According to r2SCAN meta-GGA, interstitial H in zinc-blende ZnS [F-43m] has a Bader charge of the H atom (defect charge +1) of -0.05 e and a Bader charge of the H atom (defect charge -1) of -0.52 e.
According to r2SCAN meta-GGA, substitutional hydrogen on the sulfur site (H_S) in S3SeZn4 [P-43m, #215] (ordered phase of the alloy) has a Bader charge of the H atom (defect charge +1) of -0.45 e and a Bader charge of the H atom (defect charge -1) of -0.45 e.
According to r2SCAN meta-GGA, substitutional hydrogen on the arsenic site (H_As) in luzonite AlAs4Ga3 [P-43m, #215] (ordered phase of the alloy) has a Bader charge of the H atom (defect charge +2) of -0.75 e, a Bader charge of the H atom (defect charge 0) of -0.64 e and a Bader charge of the H atom (defect charge -2) of -0.54 e.